First-principles data

cubic boron arsenide, As vacancy neighboring C on the As site by HSE (remark: C_As–v_As(0) can rearrange into a lower defect; v_As(0) can rearrange into a lower defect) => binding energy E$_b$ (E$_F$ at midgap, isolated defects minus complex) 0.87 eV, binding energy E$_b$ (neutral defects, isolated defects minus complex) 1.78 eV